* In2Mn3Re3C2 [Pmmm, #47]: DFT (r2SCAN) (remark: not the ground state; doubtful) average volume per atom 13.8 Å3/atom